According to HSE06@PBE, a sheet of LiAuI4 (P21/c) (1 layer) has an EA of 5.13 eV. According to DFT-PBE, a (001)-oriented film of TaC (roughly 13 Å in thickness, outermost Ta sites occupied by Zr) has an electronic DOS in a window of about ±0.2 eV centered on the Fermi energy of 0.306 states/eV per atom. At the DFT-r2SCAN level, silicon incorporated on the carbon sublattice (site 2 of 3) in Zr₈C₃N₅ (Cm) (1/9 substitution) shows an electronic DOS in a window of about ±0.4 eV centered on the Fermi energy of 0.274 states/eV per atom. At the PBE0@PBE level, a (10-10)-oriented surface of CsCdBr₃ (P6₃/mmc) (t_film = 13.2 Å) shows an ionization potential (IP) of 6.96 eV. According to DFT (LDA), a (0001)-oriented surface of SiGe (R-3m) (H-capped slab of thickness 19.2 Å) has an ionization potential (IP) of 4.62 eV. At the WC level, a neutral silicon vacancy (7-fold site) in FePdSi₄ (R-3m) (24-atom supercell) shows an electronic DOS in a window of about ±0.4 eV centered on the Fermi energy of 0.465 states/eV per atom. According to revTPSS, a two-dimensional structure of WMoS₄ (Pm) (2-layer stack) (remark: doubtful) has an ionization potential (IP) of 5.39 eV. At the DFT-PBE level, SnPbSi₄Ge₆ (C2) shows an average bond length from Sn to its 4 closest atoms of 2.616 Å and an average bond length from Pb to its 4 closest atoms of 2.670 Å. According to DFT-PBEsol, a (100)-oriented surface of BaAl₄ (I4/mmm) (t_film = 13.6 Å) has a surface energy of 0.88 J/m^2. As measured, the (111) surface of W (Im-3m) has a work function of 4.4 eV (single crystal, (111) face, clean surface). At the AM05 level, the (111) surface of W (Im-3m) (15.6 Å film) shows a vacuum work function of 4.16 eV. According to DFT (LDA), a two-dimensional structure of tetragonal PbO (4-layer stack) has an energy of cleavage of 0.33 J/m^2. At the DFT-PBEsol level, NaH4PO5 (P21/m) shows an average bond length from P to its 4 closest atoms of 1.555 Å.